tetragonal TiRu₂Ni₃Al₄ [P4mm], (110) face, film thickness 8.4 Å
functional: HSE12s
work function: 4.64 eV

Ca3W2N6 [I4/mmm]
functional: r2SCAN
lattice constant a: 3.885 Å
lattice constant c: 19.68 Å
density: 6.397 g/cm³
mean distance to the nearest neighbour: 2.045 Å
shortest distance between two atoms: 1.806 Å

monoclinic Cs₂Cd₂SPo₂ [C2/m], (010) face, film thickness 4.7 Å
functional: BLYP
ionization potential: 4.03 eV

alpha-gallium(II) telluride
functional: LDA
computed widest gap near the Fermi level: 0.919 eV
computed gap between filled and empty levels: 0.919 eV
lab value: band gap 1.69 eV (298 K)

MgZn4SeS4 [Cm]
functional: r2SCAN
volume: 20.7 Å³ per atom

monoclinic Y₅CS₅ [C2/m]
functional: r2SCAN+rVV10
density of states within about 0.4 eV of the Fermi level: 0.199 states/eV per atom

orthorhombic Sc₂PdCuAl₄ [Amm2], substitutional Nb impurity at the Sc site (next to 10 Al and 3 Cu), 1/8 substitution
functional: r2SCAN
density of states within about 0.4 eV of the Fermi level: 0.372 states/eV per atom

cubic Fr₂AgBiCl₆ [Fm3̄m], substitutional Mg impurity at the Bi site, 1/4 substitution
functional: PBEsol
remark: doubtful: a reported test of magnetic order or of stability may not show what is said of it
substitution energy: -1.71 eV